First-principles data

* CuAu-ordered Ga0.5Al0.5As (space group P-4m2), (110) plane strained biaxially by +2.4%, remaining dimensions unchanged: DFT (PBEsol) calculated direct band gap 0.616 eV
* tetragonal LaMgBN (space group P4/nmm): DFT (PBEsol) (remark: without LO-TO splitting) highest Γ-point phonon frequency 1072 1/cm